Simulation summary

SnCu₂P₂ (space group P3̄m1, trigonal)
functional: PET-MAD-S 1.6 (machine-learned potential)
remark: without LO-TO splitting
highest zone-center phonon frequency: 307 cm⁻¹

GaCsTe₂ (space group Ama2, orthorhombic), +2.25% shear, axes [100] and [001]
functional: optB88-vdW
calculated band gap: 1.52 eV

Sn₂Ag₄MgSr (space group R3̄m, rhombohedral)
functional: GGA-PBEsol
volume: 21.7 Å³ per atom

Ga₇InSe₅S₃ (space group P3m1, trigonal), under an applied pressure of 1.5 GPa
functional: HSE06+D3
volume: 23.2 Å³ per atom

Sc4Sn3Ge (space group Pmm2)
functional: MACE-MPA-0 (machine-learned potential)
lowest optical phonon at the zone centre (negative if imaginary): 36.02 cm⁻¹

AlGaBAs₃ (space group Cm, monoclinic), fixed GaAlBP₃ cell
functional: r2SCAN meta-GGA
bulk modulus: 148 GPa

Al₄GaIn₃SbAs₇ (space group Pm, monoclinic)
functional: HSE06 hybrid DFT
calculated smallest direct gap: 0.775 eV

AuVTi₂ (space group Ama2, orthorhombic)
functional: HSE06 hybrid DFT
volume: 15.5 Å³ per atom

C6H8N3O5Re (space group P-1), at 6 GPa
functional: r²SCAN+D3(BJ)
change in volume: -17.26 %

AlCuAgTi (space group F4̄3m, cubic), fixed ScAgCuAl cell
functional: PET-OMat-S (machine-learned potential)
bulk modulus: 88 GPa

SnTe₃ (space group P4/mmm, tetragonal)
functional: DFT-LDA
calculated band gap: 0.00 eV

Hf₄N₂O₅ (space group I4cm, tetragonal)
functional: HSE06 hybrid DFT
hole mass (harmonic mean over directions): 1.625 m_e

ScPt2Al (space group Fm-3m)
functional: BEEF-vdW
volume: 16.5 Å³ per atom

stannite SnCdCu₂Se₄, under uniaxial strain of -3% in the [100] direction, other dimensions fixed
functional: GGA-PBEsol
energy relative to the unstrained cell: 5.883 meV/atom
uniaxial stress, positive in tension: -2.500 GPa

Sn₄Co (space group P4/nbm, tetragonal), ε_biax = -0.5% in the (001) plane
functional: r2SCAN meta-GGA
volume: 22.8 Å³ per atom

Mo₂W₆V₃ (space group C2/m, monoclinic)
functional: PET-OMat-S (machine-learned potential)
remark: without LO-TO splitting
highest zone-center phonon frequency: 264 cm⁻¹

Rh₄Zr₄SbAs₃ (space group P4̄3m, cubic)
functional: r2SCAN meta-GGA
mean electron effective mass: 0.35 electron masses

NOF (space group P2₁2₁2₁, orthorhombic)
functional: rVV10
formation energy: -0.56 eV per atom

TiVMn2S8 (space group P-1), P-1 order with 33% unlike pairs
functional: MACE-MPA-0 (machine-learned potential)
remark: doubtful: it includes the strain energy of another functional's geometry
formation energy: -0.79 eV per atom

C₆H₆O₇ (space group P2₁2₁2₁, orthorhombic)
functional: GW (G0W0 from r²SCAN)
calculated smallest direct gap: 8.134 eV

Hf6C (space group P-31m)
functional: HSE06 hybrid DFT
calculated band gap: 0.00 eV

Cu₅PtCo (space group R3m, rhombohedral), (0001) biaxial strain, ε∥ = +2.4%, ε⊥ = 0
functional: r2SCAN meta-GGA
mean distance to the nearest neighbour: 2.562 Å
shortest distance from Co to its first shell of neighbours: 2.567 Å
longest distance from Co to its first shell of neighbours: 2.653 Å

Ni₇PdPtFe₃ (space group Pmmm, orthorhombic)
functional: SevenNet-l3i5 (machine-learned potential)
bulk modulus: 210 GPa

HgZnSeTe (space group R3m)
functional: PET-OMat-S (machine-learned potential)
bulk modulus: 41 GPa